{"formula": "Se-doped InAs (F-43m, 5.6×10²⁰ cm⁻³, 3.12% of As sites substituted)", "case": "periodically arranged neutral impurities, cell dimensions from r2SCAN+rVV10 for the undoped crystal, no spin-orbit interaction", "xc": "HSE06 on r2SCAN geometries", "remark": "this method missed its lab check; the sampled k-points may miss some valleys", "Fermi level position with respect to the valence band edge (E_F − E_v) [eV]": 1.731, "shift of the absorption edge to higher energy [eV]": 1.459, "optical (conductivity) effective mass of electrons [m_0]": 0.232, "ħω_p [eV]": 1.82}
{"formula": "otherwise clean 2×1-reconstructed Si(001) with one Ge atom at the closest like top site that shares no bond with the site", "case": "reaction SiH2* → SiH* + H* (decomposition of an adsorbed fragment; the group's H moves to a surface Si atom that is two bonds from its site) bridging the two atoms of one dimer (Si and Si), 2.36 nm² simulation cell", "xc": "r2SCAN+rVV10", "remark": "the path was followed in a higher electronic state", "ZPE contribution to the reaction energy ΔE [eV]": -0.02}